Compound	Symmetry	Functional	Hyperbolic bandwidth [eV]	Average interband dielectric loss factor ε″ over the 800–2500 nm band
Cr1 Rh4	No. 139	DFT-r2SCAN	0.00	99
Au1 Ru3 Y4	No. 123	DFT-r2SCAN	0.00	34
Cu3 La1 Sc1	No. 63	DFT-r2SCAN	0.00	50
La1 Pd1 Rh1 Sb1 Sn1	No. 129	DFT-r2SCAN	0.00	25
In1 Zn8	No. 139	DFT-r2SCAN	0.00	15
Cr2 O8 Sb1 Zr1	No. 65	r²SCAN+U	0.00	2.2
La5MgCo2	Immm	DFT-r2SCAN	0.00	45
Au1 Ca3 Cu1	No. 12	DFT-r2SCAN	0.00	35
Cu11 Y1 Zn1	No. 12	DFT-r2SCAN	0.00	53
Al3 Pt2 Rh1	No. 123	DFT-r2SCAN	0.00	30
WC-type RuB	-	DFT-r2SCAN	0.27	7.3
Co1 P2 W1	No. 194	DFT-r2SCAN	0.00	16
Cu15Al4Si	P4/mmm	DFT-r2SCAN	0.00	13
Cu3 Ga1 Ni2	No. 63	DFT-r2SCAN	0.00	39
Au1 La2 Ni1	No. 11	DFT-r2SCAN	0.00	30
Au1 Cu1 Si2 Y1	No. 119	DFT-r2SCAN	0.02	25
Rh6 Sc5 Zr1	No. 65	DFT-r2SCAN	0.00	30
Au1 Pt3 Sn4 Sr2	No. 115	DFT-r2SCAN	0.00	34
Ca1 Pd1 Zn2	No. 62	DFT-r2SCAN	0.00	39
ScZrPd	Cmcm	DFT-r2SCAN	0.00	51
Pt6AuSn	P4/mmm	DFT-r2SCAN	0.00	43
Co1 Hf1 La2	No. 62	DFT-r2SCAN	0.00	55
Ag2Sn	C2/m	DFT-r2SCAN	0.00	50
As1 Pd2 Sb1 Sr1	No. 139	DFT-r2SCAN	0.00	27